Computed values

Compound  Symmetry  expt.  Functional  Result
BrFHRb  Ima2, no. 46  -  DFT-HSE06  calculated smallest direct gap 5.54 eV
C$_{4}$OS$_{5}$  P2$_{1}$, no. 4  -  DFT-HSE06  calculated smallest direct gap 2.48 eV
As$_{2}$CsNaSi  Cmme, no. 67  -  DFT-PBE  calculated smallest direct gap 1.42 eV
Ag$_{2}$O$_{4}$Sr  I4$_{1}$/a, no. 88  -  DFT-r2SCAN  calculated smallest direct gap 1.38 eV
BaCo$_{2}$LaO$_{6}$  P4$_{2}$/mmc, no. 131  -  DFT-r2SCAN  calculated smallest direct gap 0.45 eV
CsI$_{3}$Sr  P4/mmm, no. 123  -  rev-vdW-DF2  calculated smallest direct gap 2.51 eV
arsenolite (As4O6)  Fd-3m  band gap 4.0 eV (senarmontite type), density 3890 kg/m³ (cubic (arsenolite))  HSE06+D3  calculated smallest direct gap 5.49 eV; mass per unit volume 4.06 g/cm3; energy above the convex hull of competing phases 7 meV atom⁻¹
Rb2MgF4  Fd-3m  -  DFT-HSE06  calculated smallest direct gap 8.05 eV